Calculated properties

Q: What does HSE06 give for B1 Be2 F2 O3 Tl1 (No. 155)?
A: The computed energy band gap is 5.58 eV.

Task: estimate the r2SCAN result for Co1 Zn1 Zr2 (No. 38).
Answer: abs(C_Q) for Zn 15.2 MHz and highest Zn NQR frequency 4.52 MHz